[DFT-PBE] GeSi₅C₆ (space group P3m1, trigonal): calculated band-gap energy = 1.68 eV
[r2SCAN+rVV10] Ru₄GeSi₃ (space group Pm, monoclinic), cell parameters taken from Pt₄GeSi₃: calculated band-gap energy = 0.00 eV
[GW (G0W0@PBE)] HAlO2 (space group Pmn21): calculated band-gap energy = 8.31 eV
[PBE+D3(BJ)] W2Mo2S3Se5 (space group P3m1): calculated band-gap energy = 0.66 eV
[GLLB-SC] SnGe₂SeTe₂ (space group P3m1, trigonal), +1.5% biaxial strain parallel to (0001), zero out-of-plane strain: calculated band-gap energy = 0.67 eV
[DFT-PBEsol] W₂TiVO₈ (space group Cm, monoclinic) (remark: doubtful: it relaxed to a cell whose proportions differ from the given one's by over 8%): calculated band-gap energy = 0.00 eV
[RPBE] cubic silver oxide (space group Pn3̄m, cubic): calculated band-gap energy = 0.00 eV; vs expt.: band gap 1.2 eV (300 K)
[revTPSS] L12 Pt₃Ga, +1.5% uniaxial strain parallel to [001]: calculated band-gap energy = 0.00 eV
[LAK] WTa₃O₈ (space group Cm, monoclinic), P = 6 GPa: calculated band-gap energy = 0.00 eV
[PBE0@PBE] GaAlN₂ (space group P4/mmm, tetragonal): calculated band-gap energy = 3.10 eV
[PBE0] BAl3N4 (space group Cm): calculated band-gap energy = 5.62 eV
[GFN1-xTB (tight binding)] GeC₃ (space group Pmm2, orthorhombic) (remark: doubtful: it relaxed to a cell whose proportions differ from the given one's by over 8%): calculated band-gap energy = 0.27 eV